Computed values

When a Zn atom (bonded to 4 O; 3.43 Å from the defect) at interstitial H (charge -1; as a hydroxyl; nearest metals Zn at 2.6 Å, Zn at 2.7 Å, In at 2.7 Å, Ga at 3.1 Å and Ga at 3.3 Å) in InGaZnO₄ in the amorphous phase is calculated with HSE06 on r2SCAN geometries (remark: such values missed their lab check; a learned potential made the glass; metals trap two of the electrons, and in HSE06 such forms are almost never as stable as charge +1; includes a lasting rearrangement of the glass), the ⁶⁷Zn NMR quadrupolar coupling parameter C_Q is 24.7 MHz.